We ran r²SCAN+U on monoclinic FePO4 (P21/c) and found that its average Bader charge of Fe is 2.02 e, its average Bader charge of P is 3.91 e and its average Bader charge of O is -1.48 e.